DFT results

amorphous In-Ga-Zn oxide (In:Ga:Zn = 1:3:6), Zn atom (bonded to 4 O; 3.46 Å from the defect) at an O vacancy (charge 0; the missing O was bonded to 2 Ga and 1 Zn; nearest metals Ga at 1.5 Å, Ga at 1.6 Å, Zn at 2.4 Å, Ga at 3.3 Å and Zn at 3.5 Å) | r2SCAN (remark: not checked against measurements; a learned potential made the glass; with the core hole its sign may differ) | initial-state Zn 1s core-level binding energy shift relative to the Zn average in the defect-free film 0.13 eV | Zn 1s binding energy shift in the initial-state approximation, relative to the same atom without the defect 0.35 eV
a-In-Hf-Zn-O (In:Hf:Zn = 3:1:2) containing an H_i defect, realization no. 4 of the 145-atom cell | HISS + transition-state theory with r2SCAN prefactors (remark: a learned potential made the glass; the activation energy is too high, to judge by measurements on In-Ga-Zn oxides) | log10 of the defect diffusion coefficient in cm²/s for charge state +1 at 100 °C -18.1 | log10 of the defect diffusion coefficient in cm²/s for charge state +1 at 200 °C -14.6 | log10 of the defect diffusion coefficient in cm²/s for charge state +1 at 300 °C -12.3 | log10 of the defect diffusion coefficient in cm²/s for charge state +1 at 400 °C -10.7
aluminum nitride, complex of Al-site Zr and Al-site Ge, charge -1, spin 1/2, about Cs symmetry, nucleus: Ge with 3 N at 1.98 to 2.00 Å and 1 Zr at 2.60 Å, part of the defect, 2.6 Å from the atom with the most spin | DD-PBE0 on HSE06 geometries | nuclear quadrupole coupling constant CQ of ⁷³Ge 68.2 MHz | local spin population from Voronoi analysis 0.129 electrons
CH4 adsorbed on hydroxylated α-Al2O3(1-102), with 4.1 terminal OH and 4.1 bridging OH per nm², coverage 0.82 per nm², intact | r2SCAN+rVV10 | Bader charge on the adsorbate (net, positive for electron loss) 0.00 e | E_vac(after adsorption) − E_vac(before adsorption) 0.00 eV
gallium arsenide, complex of H in an interstitial position and Ga-site Zn, charge 0, C3v symmetry, local vibrational mode: the highest of 2, mainly a stretch of As-H | RPBE at r2SCAN's lattice (remark: rough, as the stretch pulls hard on its neighbours) | ω_harm (64-site cell, 1 k-point) 2138 cm-1
gallium phosphide, Ga-site Mn, total spin moment of 4 μB in the 0 charge state and 5 μB in the -1 charge state | HISS (remark: from an extrapolated curve; such values missed their lab check) | lattice relaxation energy in charge state 0, starting from the relaxed structure of charge state -1 0.10 eV | S (q = 0, from the q = -1 geometry) 4.3
amorphous In-Ga-Zn-O (In:Ga:Zn = 3:2:1), O atom (bonded to 2 In and 1 Ga; to 3 In and 1 Ga without the defect; 3.80 Å from the defect) at interstitial H (charge +1; as a hydroxyl; nearest metals In at 2.5 Å, In at 2.5 Å, In at 2.6 Å, In at 3.1 Å and Ga at 3.3 Å) | r2SCAN (remark: such values missed their lab check; a learned potential made the glass) | ¹⁷O QCC (C_Q) 2.86 MHz | quadrupolar asymmetry parameter ηQ 0.41
O vacancy near the interface of SiO2 on Si-strained Si0.5Ge0.5(001), 5.7 Å into the amorphous SiO2 from interface 1, total charge 0, reaction: Si-Si + a free H atom → Si• + H-Si, or a bridge of H | HSE06 (remark: one path at one site in one model; not checked against measurements) | relative energy of the initial state, neutral site plus free H atom as reference 0.03 eV | ETS vs. neutral site + free H atom 0.07 eV | final-state energy vs. neutral site plus a gas-phase H atom -1.69 eV
barium zirconate [Pm-3m], cubic perovskite, uniaxial tensile stress along [100], all other stress components zero | r2SCAN (remark: on a k-mesh that may miss the band edges; past the first instability in r2SCAN) | calculated energy gap Eg at tensile strain ε = 20% 3.13 eV | calculated energy gap Eg at tensile strain ε = 22.5% 3.09 eV | calculated energy gap Eg at tensile strain ε = 25% 3.06 eV | calculated energy gap Eg at tensile strain ε = 27.5% 3.03 eV
aqueous half-reaction [VO3F]²⁻ + H2O + H⁺ + e⁻ ⇌ [VOF(OH)3]²⁻ | r2SCAN-D4/SMD//B3LYP-D4 with no outer waters (remark: the same calculation in ωB97M-V/SMD missed its lab check; the method's mean absolute error on like measurements is 0.26 V) | standard reduction potential vs. SHE -0.17 V
the reaction AlH* → Al* + H* on Al-terminated NiAl(100) | harmonic transition-state theory on rev-vdW-DF2 (remark: this method missed its lab check on barriers) | log₁₀ of the forward rate constant kf (s⁻¹) at 200 °C 8.7 | log₁₀ of the forward rate constant kf (s⁻¹) at 300 °C 9.4 | log₁₀ of the forward rate constant kf (s⁻¹) at 400 °C 10.0 | log₁₀(k_−1/s⁻¹), reverse step, per site with θ = 1 for each reacting adsorbate, T = 300 °C 7.2
H12Si108 model of a-Si:H with 10% H, one Xe atom, at one cell's bottleneck, in a ring of 12 Si atoms, centred 2.44 Å from the nearest atom of the undisturbed glass, closest contact Xe to Si 2.78 Å, at the transition state | r2SCAN+rVV10 (remark: a learned potential made the glass; one of the path's saddles is unconfirmed, so the barrier may be too low; a lower path may be missing) | Bader charge on Xe -0.08 e | largest single-atom displacement of the glass network 0.47 Å | strain energy E_strain of the host glass 1.90 eV
the reaction SiH4* + F* → SiH3* + HF* on Mo(321) precovered with 10.8 F per nm², 1.11 nm² cell | optB88-vdW//rev-vdW-DF2 (remark: the same calculation in rev-vdW-DF2 missed its lab check on clean surfaces' barriers; the layer rearranges into a higher form than its reference, and a lower one may exist) | reverse activation energy relative to the separately adsorbed products 1.04 eV
InGaZnO4 quenched into the amorphous state at 3 K ps⁻¹, O atom (bonded to 1 In, 2 Ga and 1 Zn at 1.89 to 2.17 Å), defect-free, melt-quenched sample 6 | HSE06 on r2SCAN geometries (remark: such values missed their lab check; a learned potential made the glass) | ¹⁷O QCC (C_Q) 3.16 MHz
initially unpassivated rhodium (111) surface with chlorine adsorbed to an areal density of 8.0 atoms/nm², removal of one surface atom as RhCl3(g), surface unit cell of 0.75 nm² | r2SCAN+rVV10 (remark: not checked against measurements; an upper bound; r2SCAN+rVV10's magnetism here may be an artefact) | E_removal (easiest site found, any ligands from the surface) 5.81 eV
cubic Y2O3 [Ia-3], Si on Y's site next to Si on Y's site, charge +1, spin 1/2, on the Y site with 6 O at a mean 2.28 Å and the Y site with 6 O at a mean 2.28 Å, about C1 symmetry, nucleus: O with 1 Si at 1.66 Å and 3 Y at 2.56 to 2.81 Å, 2.56 Å from the atom with the most spin | HSE06 (remark: this charge is never the stable one) | a_iso(¹⁷O) -31.4 MHz | anisotropic ¹⁷O hyperfine coupling constant b (A∥ = a + 2b) -1.42 MHz | nuclear quadrupole coupling constant of ¹⁷O -3.96 MHz | electric field gradient asymmetry parameter 0.40 | local spin population from Voronoi analysis 0.048 electrons | net s-electron spin within the atom's projector augmented-wave sphere 0.003 electrons
amorphous In-Ga-Zn-O (In:Ga:Zn = 2:3:1), In atom (bonded to 6 O at 2.08 to 2.28 Å), defect-free, melt-quenched sample 4 | HSE06 on r2SCAN geometries (remark: such values missed their lab check, which had only other elements; a learned potential made the glass) | C_Q (e²qQ/h) of ¹¹⁵In 222 MHz
interstitial H in amorphous In-Al-Zn oxide (In:Al:Zn = 3:1:2), 154-atom sample no. 5 | r2SCAN + transition-state theory (remark: a learned potential made the glass; not checked against measurements) | ratio of proton to deuteron diffusion coefficients at 100 °C 3.0 | ratio of proton to deuteron diffusion coefficients at 200 °C 2.3 | ratio of proton to deuteron diffusion coefficients at 300 °C 1.9 | ratio of proton to deuteron diffusion coefficients at 400 °C 1.7
a parallel bilayer of CdI2-type ZnBr2 on ZrSe2 in AbC AbC stacking, sites lettered from the bottom, anions in capitals, strained to a common lattice | optB86b-vdW (remark: not checked against measurements) | Ev vs. top-surface vacuum level -5.567 eV | E_CBM w.r.t. the vacuum above the top surface -5.207 eV
P21/c monoclinic phase of ZrO2 with Y dopants on 6.25% of cation sites and Mo co-dopants on 3.12%, unstressed, disorder represented by a single Zr29Y2MoO64 quasirandom cell | HSE06 on r2SCAN+rVV10 geometries (remark: not checked against measurements) | energy referenced to the polar Pca21 structure -52.3 meV per formula unit
clean C54-TiSi2(001), surface Ti atom (bonded to H and 8 Si; 0.1 Å below the adsorbate-free surface's top heavy atom) beside intact adsorbed W(NtBu)2(NMe2)2, θ = 0.64 nm⁻² | r2SCAN ΔSCF on r2SCAN+rVV10 geometries (remark: its lab check passed, but had no case like this; the thin slab distorts; the surface is metastable, as it has a lower form; partly dissociated, with a bond stretched by over 18%; a bond of the surface opens) | Ti 2p3/2 binding energy shift relative to the substrate peak 0.23 eV | initial-state component of the Ti 2p3/2 binding energy shift with respect to the substrate line 0.51 eV | screening component of the substrate-referenced titanium 2p3/2 binding-energy shift -0.28 eV
gallium nitride, Ru in an interstitial position, charge +1, spin 1/2, about Cs symmetry, nucleus: N with 4 Ga at 1.92 to 2.03 Å and 1 Ru at 2.50 Å, 2.5 Å from the atom with the most spin | PBEsol on HSE06 geometries (remark: this charge is never the stable one; the sign means little, as η is near 1) | ¹⁴N NQCC -0.40 MHz
amorphous In-Ga-Zn-O (In:Ga:Zn = 2:1:2), O atom (bonded to 1 In, 2 Ga and 1 Zn; to 1 In, 1 Ga and 2 Zn without the defect; 2.05 Å from the defect) at an O vacancy (charge +2; the missing O was bonded to 2 In, 1 Ga and 1 Zn; nearest metals Ga at 2.1 Å, Zn at 2.4 Å, In at 2.4 Å, In at 2.7 Å and Ga at 3.0 Å) | r2SCAN (remark: such values missed their lab check; a learned potential made the glass; includes a lasting rearrangement of the glass; the sign means little, as η is near 1) | ¹⁷O QCC (C_Q) -2.60 MHz | quadrupolar asymmetry parameter ηQ 0.96
SiO2 on polar-face GaN, Si atom (bonded to 2 O at 1.64 to 1.67 Å, 1 N at 1.79 Å and 1 Ga at 2.48 Å; 1.4 Å from the defect's centre; 1.1 Å into the amorphous SiO2 from the interface at the N face (000-1) of GaN) at an O vacancy (charge 0; 1.7 Å into the amorphous SiO2 from the interface at the N face (000-1) of GaN) in a stack | HSE06 (remark: one small model of the interface) | IAO-derived net atomic charge q(Si) in the ground state 1.27 e